DFT results

We ran optB88-vdW//r²SCAN+rVV10 on Mo(CO)6 adsorbed on a full inhibitor layer of benzotriazole (bound by benzotriazole → C6H5N3*; 2.0 per nm²) on clean W(110) surface (1.48 nm² cell) (remark: not checked against measurements) and found that its molecular adsorption energy (negative if bound) is -0.65 eV.
We ran transition-state theory with Eckart tunneling on r²SCAN-D4//ωB97X-D3(BJ) on the gas-phase protolysis Ru(C2H5)Cp(CO)2 + N2H4 → Ru(NH2NH)Cp(CO)2 + C2H6 (remark: the same calculation in ωB97M-V missed its lab check on rates) and found that its log10 of the rate constant in cm³ molecule⁻¹ s⁻¹ (100 °C, high-pressure limit) is -41.0, its log10 of the rate constant in cm³ molecule⁻¹ s⁻¹ (200 °C, high-pressure limit) is -35.7, its log10 of the rate constant in cm³ molecule⁻¹ s⁻¹ (300 °C, high-pressure limit) is -32.1 and its log10 of the rate constant in cm³ molecule⁻¹ s⁻¹ (400 °C, high-pressure limit) is -29.4.
When an additional O atom in a-TiSi (mean over cells, no tunneling) is calculated with r²SCAN + harmonic transition-state theory (remark: not checked against measurements; a site's energy may be too low, if the glass itself settled; a most stable site has a host atom moved to another place, and a lower one may have been missed; for H in metallic glasses such barriers are mostly above the measured ones; a learned potential made the glass; may be off by several orders of magnitude), the log10 of the diffusivity in m²/s (25 °C) is -40.9, the log10 of the diffusivity in m²/s (100 °C) is -34.0 and the log10 of the diffusivity in m²/s (400 °C) is -21.8.
When the band of the antisymmetric W-F stretch of F bonded to W (one mode per cell) at the reacting site after the step O-H* + WF6 → O-WF5* + HF on hydroxylated (1̄11)-oriented monoclinic HfO₂ surface with 2.3 × 10¹⁴ terminal and 2.3 × 10¹⁴ bridging OH per cm² (1.3 nm² cell) is calculated with DFT-PBEsol (remark: such values missed their lab check in r2SCAN+rVV10; the product may have lower forms), the harmonic wavenumber is 640 cm-1.
When the gas-phase abstraction SiF4 + H → SiF3 + HF is calculated with CCSD(T)//ωB97X-D3(BJ), the reaction enthalpy at 298 K is 123.1 kJ/mol.
We ran DFT-r2SCAN on the metal atom (of those within 4 Å) whose 1s level changes most at interstitial H (charge +1) in amorphous In-Ga-Zn-O (In:Ga:Zn = 10:1:1) (remark: such values missed their lab check, which had only other elements; a learned potential made the glass; some sites aren't minima in HSE06; some sites include a lasting rearrangement of the glass) and found that its size of the quadrupole coupling C_Q of ¹¹⁵In (mean over 10 sites where that is In) is 194 MHz, its size of the quadrupole coupling C_Q of ¹¹⁵In (lowest of 10 sites where that is In) is 73 MHz, its size of the quadrupole coupling C_Q of ¹¹⁵In (highest of 10 sites where that is In) is 287 MHz, its scatter (1σ) of the size of the quadrupole coupling C_Q of ¹¹⁵In (over 10 sites where that is In) is 78 MHz, its size of the quadrupole coupling C_Q of ¹¹⁵In (mean over the 3 sites where it's bonded to 5 O) is 244 MHz and its size of the quadrupole coupling C_Q of ¹¹⁵In (mean over the 6 sites where it's bonded to 6 O) is 165 MHz.
When a Ga atom (bonded to 4 O; 2.83 Å from the defect) at an O vacancy holding one H (charge +1; as H on metal; the missing O was bonded to 1 In and 2 Ga; nearest metals Ga at 1.8 Å, Ga at 2.2 Å, In at 2.5 Å, Ga at 2.8 Å and In at 3.6 Å) in amorphous In-Ga oxide (In:Ga = 1:1) is calculated with DFT-r2SCAN (remark: not checked against measurements; a learned potential made the glass; without the cell's charged background, about 0.2 eV higher per unit of positive charge; with the core hole its sign may differ), the initial-state Ga 1s binding-energy shift (relative to its element's mean in the defect-free film) is 0.17 eV and the initial-state Ga 1s binding-energy shift (relative to the same atom without the defect) is 0.03 eV.
When the reaction SiBrCl* → SiBr* + Cl* on Si-terminated tetragonal WSi2(112) is calculated with RPBE//rev-vdW-DF2 (remark: not checked against measurements), the reaction energy (each species adsorbed separately) is -0.41 eV.
We ran RPBE//r²SCAN+rVV10 on the reaction GeH3Cl(g) → GeH3* + Cl* (dissociative adsorption; the two halves go to facing atoms of two dimer rows) at whichever two nearby dimer atoms give the lowest path (bare Si and bare Si) on clean Si(001)-2×1 (2.36 nm² cell) (remark: not checked against measurements) and found that its adsorption energy before reaction (negative if bound) is 0.04 eV and its reaction energy (from the separated reactants to the product, at the best site found) is -1.99 eV.
We ran r²SCAN+rVV10 on tricarbonyl(trimethylenemethane)ruthenium adsorbed on a full inhibitor layer of benzotriazole (bound by benzotriazole → C6H5N3*; 1.9 per nm²), less one molecule per cell, on bare Ru(0001) (1.57 nm² cell) (remark: not checked against measurements) and found that its molecular adsorption energy (negative if bound) is -3.78 eV.
When thermal ALD of Ni2Si on Ni-terminated δ-Ni2Si(100) (axes b < a < c) from Ni(iPr-dad)2, then SiCl4, then H2 (doses: 10 Pa for 2 s then 100 Pa for 10 s then 100 Pa for 10 s, with 5 s purges, iPr-dad: 1,4-diisopropyl-1,4-diazabutadiene) is calculated with a mean-field microkinetic model on r²SCAN+rVV10//rev-vdW-DF2 (worse than guessing on published processes) (remark: this model missed its lab check; growth from the precursor alone may be false; the model has no sink for the precursor's carbon, so any that stays limits growth; unlimited, CVD-like growth from an endless supply of gas, with solid C favoured; the precursor alone deposits more if its residues can form a compound; may be a numerical spike), the net Ni growth per cycle (300 °C) is 3.1 atoms/nm² and the net Si growth per cycle (300 °C) is 1.5 atoms/nm².
When an isolated pair of neutral Zn and W atoms (lowest electronic state found, relative to the separate atoms) is calculated with scalar-relativistic Hartree-Fock (remark: not checked against measurements; lacks spin-orbit coupling, which matters here), the interaction energy (1 Å apart) is 164.0 eV, the interaction energy (1.1 Å apart) is 105.1 eV, the interaction energy (1.2 Å apart) is 68.79 eV, the interaction energy (1.3 Å apart) is 46.01 eV, the interaction energy (1.4 Å apart) is 31.57 eV and the interaction energy (1.5 Å apart) is 21.62 eV.
When the gas-phase dissociative electron attachment e⁻ + MoCl4(OH) → MoCl4⁻ + OH is calculated with r²SCAN-D4//ωB97X-D3(BJ) (remark: not checked against measurements), the thermochemical threshold energy at 0 K is 0.15 eV.
When an In atom (bonded to 6 O; 3.14 Å from the defect) at interstitial H (charge +1; as a hydroxyl; nearest metals Ga at 2.3 Å, In at 2.6 Å, In at 2.8 Å, In at 3.0 Å and In at 3.0 Å) in amorphous In-Ga-O with In:Ga = 3:1 is calculated with LAK on r²SCAN geometries (remark: such values missed their lab check, which had only other elements; a learned potential made the glass), the quadrupole coupling C_Q of ¹¹⁵In is 256 MHz.
When KAu4In2 (I4/mcm) (r2SCAN structure) is calculated with DFT-r2SCAN, the product ρλ of resistivity and mean free path (constant mean free path, along a) is 29.0 ×10⁻¹⁶ Ω m², the product ρλ of resistivity and mean free path (constant mean free path, along c) is 10.4 ×10⁻¹⁶ Ω m² and the product ρλ of resistivity and mean free path (constant mean free path, from the conductivity's mean over directions) is 18.1 ×10⁻¹⁶ Ω m².
When the recoil ejection of SiF2 from the surface of Si0.5Ge0.5(100)-(2×1), with one H on each dimer atom, then modified (added HF: 1.6 per nm²) (kick along the outward normal to the group SiF2 as a whole, which has 1 Si-Si and 1 Si-Ge bonds to the surface and whose Si lies 1.45 Å below the highest atom, 1.22 nm² cell at 0 K) is calculated with RPBE on r²SCAN geometries (remark: not checked against measurements), the frozen-atom removal energy (to take neutral SiF2 far away with every atom frozen) is 2.60 eV.
We ran r²SCAN+rVV10 on an unsupported 8-cation-layer Hf₀.₅Zr₀.₅O₂ (110) slab cleaved from the monoclinic P21/c phase (Hf and Zr in alternate planes, bare) (remark: not checked against measurements; the k-mesh can miss a band edge) and found that its ionisation energy (face with the higher vacuum level) is 5.97 eV, its ionisation energy (face with the lower vacuum level) is 5.93 eV, its electron affinity (face with the higher vacuum level) is 1.84 eV, its electron affinity (face with the lower vacuum level) is 1.80 eV and its calculated band gap (counting any surface states) is 4.13 eV.
We ran LAK on r²SCAN geometries on an O atom (bonded to 3 In; 3.03 Å from the defect) at an O vacancy (charge +2; the missing O was bonded to 3 In; nearest metals In at 2.2 Å, In at 2.4 Å, In at 2.6 Å, In at 3.2 Å and In at 3.6 Å) in In₂O₃ (amorphous) (remark: such values missed their lab check; a learned potential made the glass) and found that its quadrupole coupling C_Q of ¹⁷O is 5.17 MHz.
We ran r²SCAN+rVV10 on rescaled r²SCAN geometries on the V_Al–Ar complex in copper dialuminide (I4/mcm, #140) (Ar next to 11 Al and 4 Cu, including the vacancy's formation, Ar taken from Ar gas, removed Al referred to the pure element) (remark: not checked against measurements) and found that its solution energy (without zero-point energy) is 4.91 eV and its solution energy (with zero-point energy from r2SCAN) is 4.94 eV.
When interstitial H (charge +1; 4.5 Å into the 4H-SiC from the interface at the Si face (0001) of 4H-SiC; nearest its centre are H at 0.0 Å, C at 1.1 Å and Si at 1.8 Å) in a stack of nitrided 4H-SiC/SiO₂ stack with (0001) and (000-1) interfaces is calculated with PBEsol on HSE06 geometries (remark: atoms' shifts narrowly missed their lab check; one small model of the interface), the initial-state C 1s binding-energy shift caused by the defect (one atom 1.1 Å from the defect's centre) is 1.48 eV, the initial-state Si 2p binding-energy shift caused by the defect (one atom 1.8 Å from the defect's centre) is 1.08 eV, the initial-state Si 2p binding-energy shift caused by the defect (one atom 1.9 Å from the defect's centre) is 0.77 eV, the initial-state C 1s binding-energy shift caused by the defect (one atom 2.2 Å from the defect's centre) is 0.64 eV, the initial-state C 1s binding-energy shift caused by the defect (one atom 2.3 Å from the defect's centre) is 0.54 eV and the initial-state Si 2p binding-energy shift caused by the defect (one atom 2.4 Å from the defect's centre) is 0.47 eV.
When C atom adsorbed on the Si-terminated Mo₃Si(110) surface is calculated with rev-vdW-DF2, the shortest bond from adsorbate C to surface Si is 1.90 Å and the shortest bond from adsorbate C to surface Mo is 2.03 Å.
We ran HSE06 on r²SCAN+rVV10 geometries on a 4-layer stack of InSe in AbbA CaaC AccA CbbC stacking (sites lettered from the bottom, anions in capitals) (remark: not checked against measurements) and found that its mean electrostatic potential at layer 2's atoms minus layer 1's (from the bottom) is 12.9 mV, its mean electrostatic potential at layer 3's atoms minus layer 2's (from the bottom) is 0.0 mV and its mean electrostatic potential at layer 4's atoms minus layer 3's (from the bottom) is -12.9 mV.
We ran rev-vdW-DF2 on Ti(NH)F4 adsorbed on N/Ti-terminated TiN(100) and found that its net Bader charge on the adsorbate is -1.43 e, its work function change on adsorption (one adsorbate per 1.07 nm²) is 1.48 eV and its highest harmonic wavenumber of the adsorbate is 3420 cm-1.
When Au on Se's site in free-standing monolayer 2H-WSe2 is calculated with r²SCAN+rVV10 (remark: such values missed their lab check), the transition level above valence band (+1/0) is 0.61 eV, the transition level below conduction band (+1/0) is 1.10 eV, the transition level relative to the vacuum level (+1/0) is -4.74 eV, the transition level above valence band (0/-1) is 1.54 eV, the transition level below conduction band (0/-1) is 0.16 eV and the transition level relative to the vacuum level (0/-1) is -3.80 eV.